{"compound": "OH⁻-mediated Si-Si bond rupture of SiH2(NH2)-SiH3 in aqueous solution, a cluster model of SRN (silicon-rich nitride)", "system": "3 further explicit waters, etchant at 1 mol/L, associative path", "method": "ωB97M-V/SMD//B3LYP-D4", "remark": "this method missed its lab check", "Eel(product complex) − Eel(separated reactants) [kJ/mol]": -156.1}
{"compound": "β-Si3N4(0001) (OH: 6.0/nm², NH: 6.0/nm²)", "system": "reaction O-H* + Si2Cl6 → O-Si(SiCl3)Cl2* + HCl (first ligand exchange; SiCl3 = trichlorosilyl), 1.50 nm² cell", "method": "RPBE//r²SCAN+rVV10", "remark": "not checked against measurements; a more strongly bound state lies off this path; the gas binds more strongly elsewhere, from where a barrier would be higher", "initial-state adsorption energy ΔE_ads (negative if energetically favourable) [eV]": 0.24}
{"compound": "fluorinated wurtzite ZnO(0001), with 5.6 bridging F per nm²", "system": "etch step *ZnF + *O + HF(g) + H2O(g) → *ZnF-F + *O-H + H2O(g), where F is shared with Zn and Zn (HF splitting its H-F bond over ZnF and O, with H2O as the proton's relay), at a site with one O that starts bonded to Zn at 1.94, Zn at 2.01, Zn at 2.04 and Zn at 2.05 Å, 1.08 nm² cell", "method": "r²SCAN+rVV10", "remark": "not checked against measurements; the polar slab has an unscreened field", "simultaneous adsorption energy of both reactant molecules (below zero when bound) [eV]": -2.21, "reaction energy ΔEr (free reactants → free products) [eV]": -1.02, "reaction energy before product desorption (relative to isolated reactants) [eV]": -1.93, "desorption energy E_des of the volatile product [eV]": 0.91}
{"compound": "amorphous GeSe", "system": "reaction Ge-Ge + HCl → Ge-Cl + H-Ge of one molecule with one Ge-Ge bond, at one 2.59 Å bond picked for a low product, with the attacked Ge bonded to 2 Se and 1 Ge, and the leaving Ge to 3 Se and 1 Ge at angles of 107°, 116° and 122° to the bond", "method": "r²SCAN+rVV10", "remark": "a learned potential made the glass; the molecule splits at another bond first", "computed zone-centre energy gap of the cell at the product geometry [eV]": 0.94}